| Compound | Case | Functional | Remark | Energy per atom relative to the bulk metal [eV] | Binding energy per atom against free atoms (positive if bound) [eV] | Energy to split into adsorbed clusters of 2 and 2 atoms [eV] |
|---|---|---|---|---|---|---|
| 4-atom Rh cluster on CH3-terminated Si(111), with one CH3 per top-layer Si atom | most favorable adsorption geometry found, cluster unreacted with the surface | rev-vdW-DF2 | the same calculation in r2SCAN+rVV10 missed its lab check; rests on an intact structure that is metastable against reacting with the surface | 3.05 | 3.06 | 2.27 |